DFT results

Sc2YN3 (space group I4/mmm)
functional: PET-OMat-S (machine-learned potential)
energy of formation: -1.85 eV/atom

NbWO4 (space group P2_1/c)
functional: LAK
remark: doubtful: it includes the strain energy of another functional's geometry
energy of formation: -2.42 eV/atom

TaWMoS6 (space group P3m1), +0.75% biaxial strain in the (0001) plane
functional: vdW-DF-cx
density of states within about 0.2 eV of the Fermi level: 0.270 states/eV per atom

Bi3SbTe6 (space group R3m), +2% biaxial strain in the (0001) plane
functional: GFN1-xTB (tight binding)
volume: 30.6 Å³/atom

Cd3SSeTe (space group P3m1)
functional: PET-OMat-S (machine-learned potential)
energy of formation: -0.55 eV/atom

Sn2PbBaO6 (space group P4/mmm), uniaxial [110] strain of -2%
functional: PBE
energy relative to the unstrained cell: 4.075 meV/atom
uniaxial stress, positive in tension: -4.374 GPa

moschelite (mercurous iodide), pressure: 3 GPa
functional: vdW-DF-cx
calculated smallest direct gap: 1.581 eV

ordered Ge0.875Si0.125 (space group Amm2), [001], [100] shear strain component = +6.75%
functional: r2SCAN
remark: without LO-TO splitting
top optical phonon: 404 cm-1

AlIn2Lu (space group P4/mmm), cell parameters taken from LuIn2Ga
functional: PET-MAD-S 1.6 (machine-learned potential)
bulk modulus: 63 GPa

YSc6GaN8 (space group Pmm2)
functional: HSE06
calculated band gap: 1.21 eV

InSc5N6 (space group P2/m), uniaxial [010] strain of +1%
functional: PBE
calculated smallest direct gap: 0.537 eV

WP (space group Fm-3m), at 2.5 GPa
functional: PBEsol
remark: doubtful
mean Fermi velocity: 5.277 10⁵ m/s